crystal; case; method; remark; result
diamond cubic Si; Cd_{Si}, charge -1, spin 1/2, about Cs symmetry, nucleus: Si with 4 Si at 2.36 Å, 3.72 Å from the atom with the most spin, mean of 2 alike; PBEsol on HSE06 geometries; "sensitive to the k-mesh; the isotropic part lacks core polarization"; "isotropic ²⁹Si hyperfine coupling a -18.2 MHz; axial ²⁹Si hyperfine coupling b (A∥ = a + 2b) -4.27 MHz"
α-Si3N4; Fe_{Si}, Wyckoff 6c, CN = 4 (N), d_avg = 1.74 Å; HSE06 hybrid DFT; "a charge may not be stable; this method missed its lab check"; highest stable charge 1 e